Computed values

PBEsol on HSE06 geometries run on monoclinic ZrO2 (P21/c), Nb on Zr's site next to interstitial O, charge -2, spin 1/2, about C1 symmetry, nucleus: Zr with 7 O at 2.05 to 2.38 Å, 3.42 Å from the atom with the most spin (remark: hardly checked against measurements for such a metal; the isotropic part is numerically unsure by about 3 MHz; the isotropic part lacks core polarization) finished: isotropic hyperfine parameter a for zirconium-91 = -5.24 MHz
r2SCAN on HSE06 geometries run on ordered Hf0.5Zr0.5O2 (Pc, monoclinic), defect pair of a Si-on-Hf substitution and a Mg-on-Hf substitution, polar orthorhombic phase, Hf and Zr in alternate (001) planes, charge -1, spin 1/2, about C1 symmetry, nucleus: Zr with 7 O at 2.10 to 2.22 Å, 2.15 Å from the atom with the most spin (remark: this charge is never the stable one; the isotropic part is numerically unsure by about 3 MHz; the isotropic part lacks core polarization; in a test radical the isotropic part was over 25% off the all-electron value) finished: isotropic hyperfine parameter a for zirconium-91 = 8.38 MHz